Calculated properties

* tetragonal Co$_5$IrNi [I4mm, tetragonal], In$_{Ir}$ center, 1 in 5: DFT (PBEsol) substitution energy 0.2 eV
* MgTiAu4 [Cmmm]: MS-PBEl density of states within about 0.2 eV of the Fermi level 0.339 states/eV per atom
* Sr4N2BrI [R-3m], neutral Sr vacancy (site 2 of 2), 32-atom cell: DFT (PBEsol) net spin moment of the cell 2 μB, largest spin moment on one atom 0.513 μB
* orthorhombic BeSe$_3$Te$_2$Zn$_4$ [Imm2, orthorhombic]: DFT-LDA (remark: doubtful: it includes the strain energy of another functional's geometry) formation energy -0.5 eV/atom
* monoclinic In$_8$S$_3$Se$_3$Te$_2$ [Cm, monoclinic], atomically thin sheet, 1 layer: r2SCAN+D3(BJ) (remark: doubtful) electron affinity 4.1 eV
* tetragonal Ir$_4$La$_2$P$_3$Ti [P$\bar{4}$m2, tetragonal]: r2SCAN meta-GGA lattice constant a 4.097 Å, lattice constant c 10.36 Å
* MgSnSi2O6 [C2/c], (001) surface, 5.1 Å film: HISS calculated band gap 5.9 eV
* cubic CrCs$_3$F$_6$ [Fm$\bar{3}$m, cubic]: HSE06 hybrid DFT net magnetic moment 0.3 μB/atom